DFT results

We ran PBEsol on HSE06 geometries on an O vacancy with added F (charge +1; 2.3 Å into the amorphous HfO2 from the interface; nearest its centre are F at 0.0 Å, In at 2.2 Å and Hf at 2.3 Å) in a stack of amorphous HfO2 on amorphous In2O3 (remark: atoms' shifts narrowly missed their lab check; one small model of the interface) and found that its initial-state contribution to the defect-induced In 3d binding-energy shift of an atom 2.2 Å from the defect's center is 0.41 eV, its defect-induced Hf 4f XPS binding energy shift in the initial-state approximation, averaged over 2 atoms located 2.3 Å from the center of the defect is 0.30 eV, its initial-state contribution to the defect-induced O 1s binding-energy shift of an atom 2.6 Å from the defect's center is 0.48 eV, its defect-induced O 1s XPS binding energy shift in the initial-state approximation, averaged over 3 atoms located 2.7 Å from the center of the defect is 0.11 eV, its initial-state ΔBE(O 1s) due to the defect (single atom, lower ΔBE of 2 site types 2.8 Å from defect center) is 0.07 eV and its defect-induced initial-state O 1s binding-energy shift for one atom 2.8 Å from the defect center (higher-valued of 2 site types at that distance) is 0.22 eV. When an In dangling bond (backed by two As and one O) with Si in place of the In (charge +1; spin moment 1 μB; 0.1 Å into the InAs from the interface; nearest its centre are Si at 0.0 Å, O at 1.7 Å and O at 1.7 Å) in a stack of HfO2 on In-terminated InAs(001) is calculated with PBEsol on HSE06 geometries (remark: atoms' shifts narrowly missed their lab check; one small model of the interface), the initial-state contribution to the defect-induced In 3d binding-energy shift of an atom 4.1 Å from the defect's center is 0.53 eV and the defect-induced O 1s XPS binding energy shift in the initial-state approximation, averaged over 3 atoms located 4.2 Å from the center of the defect is 0.15 eV.